DFT results

Compound	System	Theory	Remark	Result
sphalerite-type GaN with Mg and Ti occupying 4.17% and 4.17% of the cation sublattice, respectively	fully relaxed, single Ga44Mg2Ti2N48 SQS	HSE06 on r2SCAN+rVV10 geometries	this method missed its lab check	calculated band gap (counting any defect levels) 2.93 eV
4H-SiC	interstitial N, 4H polytype, charge +2, spin 1/2, about Cs symmetry, nucleus: C with 4 Si at 1.84 to 1.90 Å, 2.73 Å from the atom with the most spin, mean of 2 alike	DFT-HSE06	-	isotropic ¹³C hyperfine coupling a 8.01 MHz; axial ¹³C hyperfine coupling b (A∥ = a + 2b) 2.94 MHz; net spin on the atom (in its Voronoi cell) 0.023 electrons; net s spin on the atom (in its PAW sphere) 0.002 electrons; net p spin on the atom (in its PAW sphere) 0.014 electrons